Simulation summary

r²SCAN-D4/SMD//B3LYP-D4 with no outer waters and a literature proton hydration energy predicts that the acid dissociation [Bi(C4H5O6)(H2O)7]²⁺ ⇌ [Bi(C4H4O6)(H2O)5]⁺ + 2 H2O + H⁺ in water (ligand, in any protonation state: L-tartrate) (remark: the same calculation in ωB97M-V/SMD missed its lab check; the method's mean absolute error on like measurements is 4.0 log units) has a −log₁₀ Ka (T = 25 °C) of -3.3.